{"formula": "rhombohedral LaAlO3", "case": "point defect B(La)", "xc": "DD-RSH-CAM", "remark": "a lower state may be missing", "ZPL position for electron capture by a center of charge +1 [eV]": 5.07, "dFC (electron capture, initial charge state +1) [eV]": 1.42, "avg. phonon energy (e⁻ capture at q = +1) [meV]": 63, "lower bound on the Huang–Rhys factor S for electron capture in charge state +1": 22.7, "classical barrier for electron capture by multiphonon emission at a center of charge +1 [eV]": 2.34, "emission peak energy for radiative electron capture in charge state +1 [eV]": 3.65}
{"formula": "cubic ordered AlSb0.125As0.875", "sg": "F-43m", "case": "point defect Ba(Al), ordered alloy, 16e, As×4 at 2.48 Å on average", "xc": "r2SCAN with HSE06 band edges", "remark": "this method missed its lab check on levels", "ZPL position for electron capture by a center of charge 0 [eV]": 0.84, "dFC (electron capture, initial charge state 0) [eV]": 0.24, "avg. phonon energy (e⁻ capture at q = 0) [meV]": 27, "classical barrier for electron capture by multiphonon emission at a center of charge 0 [eV]": 0.37, "PL band width W(300 K) for electron capture by the 0 state [eV]": 0.27}
{"formula": "stibnite (Sb2S3)", "case": "point defect Bi(S), 4c Wyckoff site, 3 Sb neighbors, mean distance 2.75 Å", "xc": "r2SCAN+rVV10 with HSE06 band edges", "remark": "a lower state may be missing; this method missed its lab check on levels", "zero-phonon line energy E_ZPL for capture of a hole by the defect with charge -1 [eV]": 1.00, "lattice relaxation energy for hole capture by the -1 charge state [eV]": 0.38, "mean phonon energy Eph for capture of a hole by the -1 charge state [meV]": 19, "lower limit on the Huang–Rhys factor for hole capture by a center of charge -1": 19.6, "ΔEb (classical, nonradiative hole capture, q = -1) [eV]": 0.26, "luminescence band width at 300 K for capture of a hole by the defect with charge -1 [eV]": 0.34}
{"formula": "tetragonal PbTiO3", "sg": "P4mm", "case": "Sc on Pb's site", "xc": "HSE06 hybrid DFT", "remark": "this method missed its lab check on levels", "zero-phonon line energy E_ZPL for capture of a hole by the defect with charge 0 [eV]": 2.94, "lattice relaxation energy for hole capture by the 0 charge state [eV]": 0.96, "mean phonon energy Eph for capture of a hole by the 0 charge state [meV]": 78, "lower limit on the Huang–Rhys factor for hole capture by a center of charge 0": 12.4, "ΔEb (classical, nonradiative hole capture, q = 0) [eV]": 1.02, "emission maximum assuming radiative hole capture by a center of charge 0 [eV]": 1.98}
{"formula": "rhombohedral BaTiO3", "case": "point defect Mo(Ba)", "xc": "HSE06 hybrid DFT", "ZPL position for electron capture by a center of charge +4 [eV]": 2.19, "dFC (electron capture, initial charge state +4) [eV]": 1.04, "avg. phonon energy (e⁻ capture at q = +4) [meV]": 82, "lower bound on the Huang–Rhys factor S for electron capture in charge state +4": 12.8, "classical barrier for electron capture by multiphonon emission at a center of charge +4 [eV]": 0.31, "emission peak energy for radiative electron capture in charge state +4 [eV]": 1.14}
{"formula": "Al2SbAs", "sg": "P-4m2", "case": "Hf on Al's site, an ordered alloy", "xc": "DD-RSH-CAM", "remark": "this method missed its lab check on levels", "zero-phonon line energy E_ZPL for capture of a hole by the defect with charge 0 [eV]": 1.18, "lattice relaxation energy for hole capture by the 0 charge state [eV]": 0.15, "mean phonon energy Eph for capture of a hole by the 0 charge state [meV]": 27, "lower limit on the Huang–Rhys factor for hole capture by a center of charge 0": 5.6, "ΔEb (classical, nonradiative hole capture, q = 0) [eV]": 1.74, "emission maximum assuming radiative hole capture by a center of charge 0 [eV]": 1.03}
{"formula": "Pb2ZrTiO6", "sg": "R3m", "case": "Pd on Pb's site, on the 3a site with 9 O neighbours at a mean 2.77 Å", "xc": "HSE06 hybrid DFT", "remark": "a lower state may be missing", "zero-phonon line energy E_ZPL for capture of a hole by the defect with charge -1 [eV]": 2.39, "lattice relaxation energy for hole capture by the -1 charge state [eV]": 1.40, "mean phonon energy Eph for capture of a hole by the -1 charge state [meV]": 52, "ΔEb (classical, nonradiative hole capture, q = -1) [eV]": 0.17, "emission maximum assuming radiative hole capture by a center of charge -1 [eV]": 0.99, "luminescence band width at 300 K for capture of a hole by the defect with charge -1 [eV]": 0.73}
{"formula": "rutile GeO2", "case": "point defect Ru(Ge)", "xc": "HSE06 hybrid DFT", "ZPL position for electron capture by a center of charge +1 [eV]": 2.87, "dFC (electron capture, initial charge state +1) [eV]": 0.72, "avg. phonon energy (e⁻ capture at q = +1) [meV]": 85, "lower bound on the Huang–Rhys factor S for electron capture in charge state +1": 8.5, "classical barrier for electron capture by multiphonon emission at a center of charge +1 [eV]": 1.60, "emission peak energy for radiative electron capture in charge state +1 [eV]": 2.15}
{"formula": "tetragonal HfSiO4", "sg": "I4_1/amd", "case": "point defect N(O)", "xc": "HSE06 hybrid DFT", "remark": "not checked against measurements", "ZPL position for electron capture by a center of charge 0 [eV]": 4.65, "dFC (electron capture, initial charge state 0) [eV]": 1.37, "avg. phonon energy (e⁻ capture at q = 0) [meV]": 70, "lower bound on the Huang–Rhys factor S for electron capture in charge state 0": 19.5, "classical barrier for electron capture by multiphonon emission at a center of charge 0 [eV]": 1.96, "emission peak energy for radiative electron capture in charge state 0 [eV]": 3.28}
{"formula": "zinc-blende ZnS", "case": "point defect Ni(i)", "xc": "DD-RSH-CAM", "remark": "a lower state may be missing; this method missed its lab check on levels", "ZPL position for electron capture by a center of charge +2 [eV]": 2.38, "dFC (electron capture, initial charge state +2) [eV]": 0.43, "avg. phonon energy (e⁻ capture at q = +2) [meV]": 29, "lower bound on the Huang–Rhys factor S for electron capture in charge state +2": 14.7, "classical barrier for electron capture by multiphonon emission at a center of charge +2 [eV]": 2.25, "emission peak energy for radiative electron capture in charge state +2 [eV]": 1.96}
{"formula": "luzonite Ga0.75Al0.25As", "case": "point defect Re(Al), ordered alloy", "xc": "DD-RSH-CAM", "ZPL position for electron capture by a center of charge +1 [eV]": 1.48, "dFC (electron capture, initial charge state +1) [eV]": 0.09, "emission peak energy for radiative electron capture in charge state +1 [eV]": 1.39, "PL band width W(300 K) for electron capture by the +1 state [eV]": 0.16}
{"formula": "rhombohedral Bi2Te3", "case": "point defect Ni(i)", "xc": "r2SCAN+rVV10 with HSE06 band edges", "remark": "a lower state may be missing; a charge may not be stable; this method missed its lab check on levels", "zero-phonon line energy E_ZPL for capture of a hole by the defect with charge 0 [eV]": 0.44, "lattice relaxation energy for hole capture by the 0 charge state [eV]": 0.26, "mean phonon energy Eph for capture of a hole by the 0 charge state [meV]": 9, "lower limit on the Huang–Rhys factor for hole capture by a center of charge 0": 28.8, "ΔEb (classical, nonradiative hole capture, q = 0) [eV]": 0.03}
{"formula": "monoclinic ordered Ga0.125Al0.875N", "sg": "Cm", "case": "point defect Pd(Ga), ordered alloy", "xc": "HSE06 hybrid DFT", "ZPL position for electron capture by a center of charge 0 [eV]": 2.75, "dFC (electron capture, initial charge state 0) [eV]": 0.56, "avg. phonon energy (e⁻ capture at q = 0) [meV]": 85, "lower bound on the Huang–Rhys factor S for electron capture in charge state 0": 6.5, "classical barrier for electron capture by multiphonon emission at a center of charge 0 [eV]": 2.16, "emission peak energy for radiative electron capture in charge state 0 [eV]": 2.20}
{"formula": "MgZn7Se8", "sg": "F-43m", "case": "Pd on Mg's site, an ordered alloy", "xc": "r2SCAN with HSE06 band edges", "zero-phonon line energy E_ZPL for capture of a hole by the defect with charge -1 [eV]": 1.55, "lattice relaxation energy for hole capture by the -1 charge state [eV]": 0.21, "mean phonon energy Eph for capture of a hole by the -1 charge state [meV]": 23, "lower limit on the Huang–Rhys factor for hole capture by a center of charge -1": 9.0, "ΔEb (classical, nonradiative hole capture, q = -1) [eV]": 2.18, "luminescence band width at 300 K for capture of a hole by the defect with charge -1 [eV]": 0.25}
{"formula": "zinc-blende boron phosphide", "case": "erbium dopant on a boron site", "xc": "HSE06 hybrid DFT", "remark": "not converged with the cell's size", "ZPL position for electron capture by a center of charge +1 [eV]": 1.67, "dFC (electron capture, initial charge state +1) [eV]": 0.14, "avg. phonon energy (e⁻ capture at q = +1) [meV]": 52, "lower bound on the Huang–Rhys factor S for electron capture in charge state +1": 2.7, "classical barrier for electron capture by multiphonon emission at a center of charge +1 [eV]": 4.11, "emission peak energy for radiative electron capture in charge state +1 [eV]": 1.53}
{"formula": "cubic ordered In0.25Al0.75P", "sg": "P-43m", "case": "point defect Si(P), ordered alloy", "xc": "r2SCAN with HSE06 band edges", "remark": "this method missed its lab check on levels", "ZPL position for electron capture by a center of charge 0 [eV]": 1.63, "dFC (electron capture, initial charge state 0) [eV]": 0.25, "avg. phonon energy (e⁻ capture at q = 0) [meV]": 37, "lower bound on the Huang–Rhys factor S for electron capture in charge state 0": 6.9, "classical barrier for electron capture by multiphonon emission at a center of charge 0 [eV]": 1.87, "PL band width W(300 K) for electron capture by the 0 state [eV]": 0.29}